| Compound | Symmetry | Functional | Remark | Energy of mixing from ZrTi2N4 and ZrV2N4 in the Cmcm structure [meV/atom] |
|---|---|---|---|---|
| orthorhombic ZrTiVN₄ | Cmc2₁, no. 36 | SOGGA | doubtful: it includes the strain energy of another functional's geometry | -9.517 |